monoclinic Sr$_3$Pd$_2$Ge$_4$ [C2/m, no. 12] was studied in r2SCAN meta-GGA, where its Fermi-level density of states equals 0.39 per eV per atom.

Within r2SCAN meta-GGA, cubic Au$_4$BiSb [F$\bar{4}$3m, no. 216] is found to have a Fermi-level density of states of 0.23 per eV per atom.

hexagonal Zr$_3$CoNiPtAl$_3$ [P$\bar{6}$, no. 174] was studied in r2SCAN meta-GGA, where its Fermi-level density of states equals 0.44 per eV per atom.

Within r2SCAN meta-GGA, tetragonal ScPt$_5$B [P4/mmm, no. 123] is found to have a Fermi-level density of states of 0.47 per eV per atom.

monoclinic CsRb$_2$PuI$_8$ [P2/m, no. 10] was studied in r2SCAN+U, where its Fermi-level density of states equals 0.29 per eV per atom.

trigonal ZrNbSnC [P$\bar{3}$m1, no. 164] was studied in r2SCAN meta-GGA, where its Fermi-level density of states equals 0.35 per eV per atom.

Within r2SCAN meta-GGA, monoclinic NbVWMo$_2$ [P2$_1$/m, no. 11] is found to have a Fermi-level density of states of 0.53 per eV per atom.

Within r2SCAN meta-GGA, hexagonal TaPtSi [P$\bar{6}$2m, no. 189] is found to have a Fermi-level density of states of 0.52 per eV per atom.

Within r2SCAN meta-GGA, tetragonal Fe$_2$AlGe [P4/mmm, no. 123] is found to have a Fermi-level density of states of 0.73 per eV per atom.

Within r2SCAN meta-GGA, rhombohedral Sc$_4$Co$_2$Au [R$\bar{3}$m, no. 166] is found to have a Fermi-level density of states of 0.50 per eV per atom.

tetragonal CaIn$_6$Ga [P4/mmm, no. 123] was studied in r2SCAN meta-GGA, where its Fermi-level density of states equals 0.40 per eV per atom.

monoclinic Sc$_4$Sb$_2$AsSe [P2/m, no. 10] was studied in r2SCAN meta-GGA, where its Fermi-level density of states equals 0.28 per eV per atom.

monoclinic Mg$_5$Au$_2$Ga$_5$ [C2/m, no. 12] was studied in r2SCAN meta-GGA, where its Fermi-level density of states equals 0.29 per eV per atom.

ScTaB3 [Cmcm] was studied in r2SCAN meta-GGA, where its Fermi-level density of states equals 0.27 per eV per atom.

Within r2SCAN meta-GGA, tetragonal Y$_2$FeZn [P4/mmm, no. 123] is found to have a Fermi-level density of states of 0.98 per eV per atom.

Within r2SCAN meta-GGA, tetragonal LiHf$_2$Al$_9$ [P4/mmm, no. 123] is found to have a Fermi-level density of states of 0.38 per eV per atom.